CGeSiSn [R3m]
functional: PET-OMAD-S (machine-learned potential)
remark: doubtful: the cell and its end members may not have kept one structure
energy of mixing from SnSiGe2 and SnSiC2 in the R3m structure: 105.5 meV/atom